Ba2Sr(BO3)2 (C2/m) was studied in an estimate of Eu²⁺'s light (r2SCAN+U ΔSCF and a learned potential's force constants, scaled to measurement), where its estimated energy of Eu²⁺'s 5d-4f emission equals 1.65 eV.